Computed values

At the DFT-r2SCAN level, TiNa2In3O6 (C2/m, No. 12) shows a magnetic moment per atom of 0.08 μB/atom.
According to DFT (LDA), PbCoFe (P63/mmc, No. 194) has a magnetic moment per atom of 1.11 μB/atom.
According to DFT-PBEsol, GaCo4Sc5 (P4/mmm, No. 123) has a magnetic moment per atom of 0.04 μB/atom.
At the r2SCAN+SOC level, TlCoRhTi (F-43m, No. 216) shows a magnetic moment per atom of 0.28 μB/atom.
According to DFT-HSE06, CoSr2O3H (Immm, No. 71) has a magnetic moment per atom of 0.05 μB/atom.
At the optB88-vdW level, Ag2PtMn (P4/mmm, No. 123) (at p = 2.5 GPa) shows a magnetic moment per atom of 1.17 μB/atom.
According to DFT-r2SCAN, GaGdO3 (Cmcm) has a magnetic moment per atom of 1.40 μB/atom.
At the DFT-PBEsol level, NiCo3Mn4 (Amm2, No. 38) (at the lattice parameters of Ti4Co3Ni) shows a magnetic moment per atom of 2.21 μB/atom.
At the DFT-r2SCAN level, In2GaFe5 (P4/mmm, No. 123) (at p = 5 GPa) shows a magnetic moment per atom of 1.59 μB/atom.
According to vdW-DF, Ti4IrCo (P4/mmm) (remark: doubtful) has a magnetic moment per atom of 0.03 μB/atom.
At the rMS-RPBEl level, V4FeIr5 (P4/mmm) shows a magnetic moment per atom of 0.28 μB/atom.
According to DFT-PBEsol, TiIn2AlO6 (R3) (-1% biaxial strain in the (0001) plane) has a magnetic moment per atom of 0.07 μB/atom.
According to AM05, Na2ScCrSe4 (P2/m) (spins 120° spiral) has a magnetic moment per atom of 0.00 μB/atom.
According to LDA (VWN), MnSe (P-3m1, No. 164) ((0001) in-plane biaxial strain of -2%) has a magnetic moment per atom of 0.00 μB/atom.
According to vdW-DF, CuAs2O6 (P-1, No. 2) (uniaxial strain ε = -1.6% along [010]) has a magnetic moment per atom of 0.11 μB/atom.
According to SCAN, MnAgF3 (Pm-3m, No. 221) (at the lattice parameters of AgZnF3) has a magnetic moment per atom of 0.97 μB/atom.